DFT results

DFT (r2SCAN) predicts that an O atom (bonded to 1 Ga and 2 Zn; 3.44 Å from the defect) at an O vacancy holding two H (charge +2; as one H on metal and a hydroxyl; the missing O was bonded to 2 In and 1 Ga; nearest metals Ga at 1.9 Å, In at 2.0 Å, In at 2.3 Å, Ga at 3.3 Å and Zn at 3.6 Å) in InGaZnO4 quenched into the amorphous state at 3 K ps⁻¹ (remark: not checked against measurements; a learned potential made the glass; without the cell's charged background, about 0.2 eV higher per unit of positive charge; with the core hole its sign may differ) has an initial-state chemical shift of the O 1s binding energy from its mean in the defect-free film of -0.31 eV and an O 1s binding energy shift without final-state effects, relative to the same atom in the absence of the defect of -0.05 eV.